Computed values

1. ZrSi2 [Cmcm], interstitial S, most stable site, S taken from H2S with release of H2: r2SCAN+rVV10 on rescaled r2SCAN geometries (remark: not checked against measurements) solution energy (without zero-point energy) 3.23 eV, solution energy (with zero-point energy from r2SCAN) 3.13 eV
2. trinickel silicide [Pm-3m], interstitial cobalt: r²SCAN (remark: not checked against measurements) solution energy (against bulk Co) 4.13 eV
3. rhodium monosilicide [Pnma], copper atom occupying a rhodium lattice site: r²SCAN (remark: not checked against measurements) solution energy (against bulk Cu and bulk Rh) 1.66 eV
4. iridium monosilicide [Pnma], interstitial tungsten: r²SCAN (remark: not checked against measurements) solution energy (against bulk W) 3.57 eV
5. Al3Ru2 [I4/mmm], silicon atom occupying an aluminum lattice site, lowest-energy inequivalent site, rich limits bounded by the elemental phases or spontaneous vacancy formation, competing compounds not considered: PBEsol on r2SCAN geometries (remark: not checked against measurements) solution energy (Ru-rich, Si from bulk Si) -1.55 eV, solution energy (Al-rich, Si from bulk Si) -0.44 eV
6. single interstitial Ag atom in a-AlN, q = -1, E_F = E_g/2 above the VBM, average of the lowest-energy sites of all cells: r²SCAN (remark: not checked against measurements; a learned potential made the glass) solution energy (against bulk Ag) 2.83 eV, solution energy (against a free Ag atom) -0.04 eV
7. Nb4N3 [I4/mmm], V_N–Cl complex, lowest-energy V_N site, Cl coordination: 6 Nb + 8 N, incl. E_f(V_N), μ_Cl from Cl2(g), μ_N from pure N: PBEsol on rescaled r2SCAN geometries (remark: not checked against measurements) solution energy (without zero-point energy) 4.19 eV, solution energy (with zero-point energy from r2SCAN) 4.23 eV
8. hafnium diboride [P6/mmm], interstitial carbon, lowest-energy site, C coordinated by 2 B, C from CH4 with H2 released: r2SCAN+rVV10 on rescaled r2SCAN geometries (remark: not checked against measurements) solution energy (without zero-point energy) 6.57 eV, solution energy (with zero-point energy from r2SCAN) 6.06 eV
9. dipalladium silicide [P-62m], platinum atom occupying a palladium lattice site, energetically preferred site among the inequivalent ones: PBEsol on r2SCAN geometries (remark: not checked against measurements) solution energy (against bulk Pt and bulk Pd) -0.04 eV
10. niobium mononitride [P-6m2], silver atom occupying a nitrogen lattice site, element-rich limits at μ_i = μ_i(pure element) or where a vacancy formation energy reaches zero, other compounds neglected: RPBE on r2SCAN geometries (remark: not checked against measurements) solution energy (Nb-rich, Ag from bulk Ag) 8.74 eV, solution energy (N-rich, Ag from bulk Ag) 10.65 eV
11. single interstitial Hf atom in a-Ru70Ta30, starting positions at the largest voids, after relaxation, mean over sites: PBEsol on r2SCAN geometries (remark: not checked against measurements; a learned potential made the glass) solution energy (against bulk Hf) -0.57 eV, solution energy at the easiest hop's saddle (against bulk Hf) 1.57 eV
12. nickel monosilicide [Pnma], lanthanum atom occupying a nickel lattice site: PBEsol on r2SCAN geometries (remark: not checked against measurements) solution energy (against bulk La and bulk Ni) 4.94 eV
13. tantalum disilicide [P6222], osmium atom occupying a tantalum lattice site: PBEsol on r2SCAN geometries (remark: not checked against measurements) solution energy (against bulk Os and bulk Ta) 1.25 eV
14. purple gold [Fm-3m], germanium atom occupying a gold lattice site: RPBE on r2SCAN geometries (remark: not checked against measurements) solution energy (against bulk Ge and bulk Au) 1.53 eV
15. rhodium aluminide [Pm-3m], tungsten atom occupying a rhodium lattice site: PBEsol on r2SCAN geometries (remark: not checked against measurements) solution energy (against bulk W and bulk Rh) 3.04 eV
16. zirconium mononitride [Fm-3m], niobium atom occupying a zirconium lattice site: RPBE on r2SCAN geometries (remark: not checked against measurements) solution energy (against bulk Nb and bulk Zr) 1.49 eV